Calculated properties

Task: estimate the DFT (PBE) result for a two-dimensional structure of GeSb2Te4 (remark: without LO-TO splitting).
Answer: highest phonon wavenumber at q = 0 (without LO–TO splitting) 183 cm-1